Simulation summary

Crystal & Method & Remark & C-N distance in the transition state (breaking bond) [Å] & Magnitude of the transition state's imaginary frequency (rigid slab) [cm-1] & Net Bader charge on the adsorbate in the transition state [e] & Zero-point correction to the forward barrier [eV] \\
\hline
the reaction CH3N* → CH3* + N* on Al/Ni-terminated NiAl(110) & rev-vdW-DF2 & - & 2.05 & 518 & -1.57 & -0.12 \\
bond scission of adsorbed CH3NCH that gives CH3N* and CH* on Si-terminated C54-type TiSi2(111) & rev-vdW-DF2 & the surface itself rearranges & 1.94 & 316 & -2.22 & -0.10 \\
CH3N(a) → CH3(a) + N(a) on the Al-terminated (110) face of Al3Ti & rev-vdW-DF2 & - & 2.09 & 561 & -1.93 & -0.12 \\
CNC(CH3)(O)NC* → CH3C(O)NC* + CN* on Rh(111) & rev-vdW-DF2 & - & 1.75 & 340 & -0.97 & -0.03 \\